{"formula": "CuGaNi2", "sg": "P4/mmm", "xc": "GGA-PBEsol", "elastic constant C33 [GPa]": 241.5, "elastic constant C44 [GPa]": 126.0, "Poisson's ratio (Hill average)": 0.309, "longitudinal speed of sound in a polycrystal [km/s]": 5.707, "transverse speed of sound in a polycrystal [km/s]": 3.000, "elastic Debye temperature [K]": 445.8}
{"formula": "AlGaIn6N6Sb2", "sg": "Cm", "case": "in the AlGaIn6N6As2 lattice", "xc": "GGA-PBEsol", "density of states within about 0.4 eV of the Fermi level [states/eV per atom]": 0.176}
{"formula": "CsVCl6", "sg": "F-43m", "xc": "PET-OMat-S (machine-learned potential)", "volume [Å³/atom]": 35.8}
{"formula": "MnAl2TiO6", "sg": "R3", "xc": "HSE", "remark": "not the ground state", "elastic constant C44 [GPa]": 92.25, "largest spin moment on one atom [μB]": 4.310, "Poisson's ratio (Hill average)": 0.291, "longitudinal speed of sound in a polycrystal [km/s]": 8.955, "transverse speed of sound in a polycrystal [km/s]": 4.859, "elastic Debye temperature [K]": 762.6}
{"formula": "CuInO4Sb", "sg": "Imma", "xc": "SevenNet-0 (machine-learned potential)", "lowest optical phonon at the zone centre (negative if imaginary) [cm⁻¹]": -371.2}
{"formula": "NaAu3ZrTe4", "sg": "P-42m", "case": "-1.2% biaxial strain in the (100) plane", "xc": "HSE", "electron effective mass [m_e]": 0.65}
{"formula": "LiMgRbSe2", "sg": "I-4m2", "xc": "GGA-PBEsol", "volume [Å³/atom]": 25.6}
{"formula": "C2MoNb", "sg": "P-62m", "xc": "r2SCAN+D3(BJ)-ATM", "remark": "doubtful: the average over energy may be far from the value at the Fermi level itself, and can even change the other way", "density of states within about 0.4 eV of the Fermi level [states/eV per atom]": 0.547}
{"formula": "Kr", "sg": "Fm-3m", "case": "at a pressure of 1 GPa", "xc": "MS0", "electron effective mass [m_e]": 0.46, "experiment": "Kr (solid, Fm-3m) at ambient pressure: electron mass = 0.5 m_e (from Wannier series of methyl iodide impurity, impurity absorption spectra)"}
{"formula": "Co4MnPd4", "sg": "I4/mmm", "xc": "MACE-MPA-0 (machine-learned potential)", "remark": "without LO-TO splitting", "highest zone-center phonon [cm-1]": 242}
{"formula": "Cu2Mn2NiO6", "sg": "R3", "xc": "PBEsol+SOC", "largest spin moment on one atom [μB]": 2.690, "largest orbital moment on one atom, in size [μB]": 0.117}
{"formula": "CsI3Ta", "sg": "P63/mmc", "xc": "HSE", "remark": "doubtful: the k-mesh, or the interpolation on it, may be too coarse", "density of states within about 0.2 eV of the Fermi level [states/eV per atom]": 0.165}